BrCl<sub>2</sub>F<sub>4</sub>IK<sub>4</sub> (Amm2) by AM05 (remark: doubtful: it includes the strain energy of another functional's geometry) → mixing energy relative to K<sub>2</sub>BrClF<sub>2</sub> and K<sub>2</sub>IClF<sub>2</sub> in the I4mm structure -1.210 meV atom⁻¹